With PET-OMat-S (machine-learned potential), we obtain for Ti5VC6 [P-3m1] a heat of formation of -0.8 eV per atom.
With GGA-PBEsol, we obtain for MgHfAsP [P2/m] a bulk modulus B of 90 GPa.
With GGA-PBEsol, we obtain for Ru4Zn2SnGe [P4/mmm] (on the lattice of Ru4Zn2GaGe) a phonon contribution to the basal-plane electrical resistivity at 300 K of 12.41 uOhm cm, a phonon resistivity ρ_ph parallel to c at T = 300 K of 13.73 uOhm cm, an electron-phonon mass enhancement parameter λ of 0.370 and a 300 K electron mean free path of 5.560 nm.
Calculations on CsRb3K2As2 [P3m1] (-2% uniaxial strain along [0001]) with SevenNet-0 (machine-learned potential) yield an E(ε) − E(0) of 0.789 meV per atom and a tension-positive uniaxial stress of -0.300 GPa.
Calculations on TaPd2Cu [I4/mmm] with rev-vdW-DF2 yield a DOS within ~0.2 eV of E_F of 0.529 states/eV per atom and an average electron speed at the Fermi level of 2.701 10⁵ m/s.
With GFN1-xTB (tight binding), we obtain for SiSn [Cm] (at 3 GPa) a minimum optical phonon frequency ω_min at the Γ point (imaginary modes negative) of 11.90 1/cm.
Calculations on CsICl2 [P63/mmc] with r2SCAN+D4 yield a calculated minimum direct band gap of 2.743 eV.
With LAK, we obtain for Pt3Se2S6 [P1] (remark: doubtful: it includes the strain energy of another functional's geometry) an enthalpy of mixing ΔH_mix from the R-3 end members Pt3Se8 and Pt3S8 of 17.01 meV per atom.